DFT results

[PBEsol on r²SCAN+rVV10 geometries] SrTiO₃–SrZrO₃ perovskite superlattice with (110) orientation, 1 and 3 cation planes in turn, stress-free, space group P21, pseudocubic axes a ≤ b (remark: not checked against measurements): a-axis Born effective charge averaged over the Zr atoms = 6.13 e, bb component of the Born effective charge tensor averaged over Zr sites = 6.14 e, mean zirconium Born dynamical charge along c = 5.95 e, a-axis Born effective charge averaged over the O atoms = -2.87 e, bb component of the Born effective charge tensor averaged over O sites = -2.87 e, mean oxygen Born dynamical charge along c = -2.74 e